DFT results

Q: What does HSE06 hybrid DFT give for tetragonal KYCu2O4 (P4/mmm)?
A: The largest unsigned sphere-projected magnetic moment among copper sites is 0.65 μB.

Q: What does r2SCAN+U give for trigonal Tl6PuBr8 (P-31m)?
A: The μ_Pu is 5.48 μB.

Task: estimate the r2SCAN+U+rVV10 result for monoclinic NaTlCo2Cl6 (C2/c).
Answer: calculated E_g^dir 3.24 eV and calculated SOC-corrected band gap 3.17 eV

Task: estimate the r2SCAN meta-GGA result for monoclinic Sc2NiGe (P21/m).
Answer: imaginary part of the interband dielectric function at 0.5 eV 37, imaginary part of the interband dielectric function at 0.75 eV 30, imaginary part of the interband dielectric function at 1 eV 42, imaginary part of the interband dielectric function at 1.25 eV 33, imaginary part of the interband dielectric function at 1.5 eV 25 and imaginary part of the interband dielectric function at 2 eV 18

Q: What does r2SCAN meta-GGA give for tetragonal MgGa3 (I4/mmm)?
A: The EFG tensor eigenvalue V_zz for Mg is -0.09 ×10²¹ V/m², the η_Q(Mg) is 0.00, the magnitude of C_Q(Mg) is 0.441 MHz and the highest pure quadrupole resonance frequency of magnesium is 0.132 MHz.

Task: estimate the r2SCAN+rVV10 result for tetragonal HfNb2Te2 (I4/mmm).
Answer: ħω_p 3.53 eV, root mean square (RMS) electron velocity on the Fermi surface 4.27 ×10⁵ m/s, product of electrical resistivity ρ and carrier mean free path λ 18.3 ×10⁻¹⁶ Ω m², lowest plasma frequency ω_p 1.64 eV, largest principal value of ω_p 4.17 eV and ρλ product along the best axis 13.4 ×10⁻¹⁶ Ω m²

Q: What does r2SCAN+rVV10 give for hexagonal La3SbN (P63/mmc)?
A: The ħω_p is 3.03 eV, the root mean square (RMS) electron velocity on the Fermi surface is 3.99 ×10⁵ m/s, the product of electrical resistivity ρ and carrier mean free path λ is 23.4 ×10⁻¹⁶ Ω m², the lowest plasma frequency ω_p is 2.94 eV, the largest principal value of ω_p is 3.20 eV and the ρλ product along the best axis is 19.8 ×10⁻¹⁶ Ω m².

Task: estimate the r2SCAN meta-GGA result for hexagonal Sc10As3Se3 (P-62m).
Answer: net magnetization 0.00 μB/atom